Simulation summary

compound	symmetry	case	method	remark	result	observed
LaCu$_2$Ge$_2$	I4/mmm	-	r2SCAN	-	lattice constant a 4.219 Å; lattice constant c 10.158 Å	a = 4.265, c = 10.17 Å (CeAl2Ga2 type)
amorphous InGaZnO4	-	In atom (neighbours O at 2.06, 2.13, 2.13, 2.24 and 2.33 Å; nearest metal In at 3.22 Å; 2.09 Å from the defect) at an O vacancy (charge +1; the missing O was bonded to 2 In, 1 Ga and 1 Zn; nearest metals In at 1.8 Å, In at 2.1 Å, Ga at 2.1 Å, Zn at 2.7 Å and In at 3.1 Å)	r2SCAN	not checked against measurements; a learned potential made the glass; this method's Ga and In couplings were 30 to 70% too small in two measured radicals; the isotropic part lacks core polarization	isotropic ¹¹⁵In hyperfine coupling 1235 MHz; principal ¹¹⁵In hyperfine value (smallest in size) 1196 MHz; principal ¹¹⁵In hyperfine value (middle in size) 1200 MHz; principal ¹¹⁵In hyperfine value (largest in size) 1309 MHz	-